Calculated properties

gas-phase oxidative addition Ru(Me-amd)2(CO) + HI → RuH(Me-amd)2I(CO), Me-amd: N,N'-dimethylacetamidinate / ωB97X-D3(BJ) / Hirshfeld partial charge on the Ru atom of the first reactant 0.47 e / length of the iodine–hydrogen bond that reacts in the second reactant 1.61 angstrom / Mayer bond index for the I-H bond that reacts in the second reactant 0.99 / Hirshfeld charge of the iodine atom in the second reactant -0.06 e
the gas-phase oxidative addition Ru(CO)3 + HBr → RuHBr(CO)3 / ωB97X-D3(BJ) / Hirshfeld partial charge on the Ru atom of the first reactant 0.20 e / length of the bromine–hydrogen bond that reacts in the second reactant 1.42 angstrom / Mayer bond index for the Br-H bond that reacts in the second reactant 0.99 / Hirshfeld charge of the bromine atom in the second reactant -0.10 e
homogeneous gas reaction in which Ru(CH$_{2}$CHCHCH$_{2}$)(CO)$_{2}$ oxidatively adds CH$_{4}$ to afford RuH(CH$_{2}$CHCHCH$_{2}$)(CH$_{3}$)(CO)$_{2}$ / ωB97X-D3(BJ) / Hirshfeld partial charge on the Ru atom of the first reactant 0.31 e / length of the carbon–hydrogen bond that reacts in the second reactant 1.10 angstrom / Mayer bond index for the C-H bond that reacts in the second reactant 1.00 / Hirshfeld charge of the carbon atom in the second reactant -0.17 e